Simulation summary

We ran r2SCAN+rVV10 on 1T-ZrTe2 and found that its exfoliation energy is 21.0 meV/Å^2 and its exfoliation energy without dispersion correction is 5.5 meV/Å^2.
We ran r2SCAN+rVV10 on YTe5 (space group Cmcm) and found that its exfoliation energy is 16.7 meV/Å^2.
When MnICl (space group Pmmn, orthorhombic) is calculated with r2SCAN+rVV10, the exfoliation energy is 12.4 meV/Å^2.
We ran optB86b-vdW on NbWSeS3 (space group Pm) and found that its exfoliation energy is 28.2 meV/Å^2.
We ran r2SCAN+rVV10 on ZrTe3 (space group P2_1/m, monoclinic) and found that its exfoliation energy is 23.2 meV/Å^2 and its exfoliation energy without dispersion correction is 6.9 meV/Å^2.
When MnOCl (space group P2_1/m, monoclinic) is calculated with r2SCAN+rVV10, the exfoliation energy is 14.9 meV/Å^2.
When CdI2-type FeBr2 (space group P-3m1, trigonal) is calculated with r2SCAN+rVV10, the exfoliation energy is 13.8 meV/Å^2.
When CrO(OH) (space group Cmc2_1, orthorhombic) is calculated with r2SCAN+U+rVV10, the exfoliation energy is 62.9 meV/Å^2.
When TiTeSe4 (space group Cmc2_1, orthorhombic) is calculated with optB86b-vdW, the exfoliation energy is 20.1 meV/Å^2.
We ran r2SCAN+U+rVV10 on CrOCl2 (space group Immm, orthorhombic) and found that its exfoliation energy is 15.9 meV/Å^2.